DFT results

The (1 0 0) surface plane of Si₃C₂Ge in I-4m2 (9.8-Å-thick slab) was studied in DFT-PBEsol, where its ⟨dNN⟩ equals 1.960 Å, its film thickness (nucleus to nucleus) equals 9.573 Å and its minimum nearest-neighbour distance equals 1.811 Å.
Within DFT-PBE, a thin film exposing the (010) face of YScInN₃ (thickness ≈ 7 Å, indices referred to the ordered cell, La substituted for the outermost Y) is found to have a ⟨dNN⟩ of 2.299 Å, a vertical height h between the lowest and highest atoms of 5.133 Å and a nearest-neighbour distance from a substitution site to the rest of the slab of 2.459 Å.